Computed values

Sr2Pd4In3 (Cmce) | r2SCAN meta-GGA | states at the Fermi level 0.43 per eV per atom
NaLa2CuS4 (Cmcm) | r2SCAN+rVV10 | formation energy -1.9 eV per atom
ZnInGaTe2S2 (P1) | HSE06 hybrid DFT | theoretical least direct gap 2.15 eV | theoretical band gap with spin-orbit coupling 2.04 eV | theoretical least direct gap with spin-orbit coupling 2.04 eV
AcHS (P6_3/mmc) | HSE06 hybrid DFT | theoretical band gap 3.4 eV
Ti5Zn2 (C2/m) | r2SCAN meta-GGA | resistivity times mean free path along worst axis 32.9 ×10⁻¹⁶ Ω m² | spin polarisation of current 13 %
Zr4RhC2 (Cmcm) | r2SCAN meta-GGA | resistivity times mean free path along worst axis 45.2 ×10⁻¹⁶ Ω m²
Ca3Ta4O12F2 (R-3m) | r2SCAN meta-GGA | mean electron effective mass 0.91 electron masses
Y2Au2Bi (P4/mbm) | r2SCAN+rVV10 | nearest neighbours (Au–Au) 2.78 Å | nearest neighbours (Y–Au) 3.01 Å | nearest neighbours (Au–Bi) 3.08 Å